According to DD-RSH-CAM, Zr substituting for In in ordered In0.25Al0.75P (P-43m, cubic) (alloy with ordered site occupancies) (remark: this method missed its lab check on levels) has a PL FWHM (300 K, hole capture, initial charge 0) of 0.23 eV.